DFT results

monoclinic HfO2 [P21/c], Ca on Hf's site next to Sc on Hf's site | PBE0 (remark: the host may rearrange around Ca_Hf–Sc_Hf(-1)) | transition level (-1/-3) above Ev 2.01 eV
Rb3Nb2Br9(0001) [P63/mmc], Rb-terminated, with 3 Br beneath | r²SCAN+rVV10 | mean in-plane tensile surface stress 0.1 N/m
Mg2AuAlSe4(0 0 1) [I-42m], terminated by a half layer of Mg, with 2 Se beneath | r²SCAN+rVV10 | calculated surface gap 1.48 eV
Cs5BiMo4O16 [C2/c], molybdenum-site niobium (NbMo), 8f site at (0.21, 0.31, 0.64) | r²SCAN with HSE06 band edges (remark: further charges may be stable) | double donor level (+2/+1) above Ev 0.76 eV | double donor level (+2/+1) below Ec 4.12 eV | acceptor level (0/-1) above Ev 1.50 eV | acceptor level (0/-1) below Ec 3.37 eV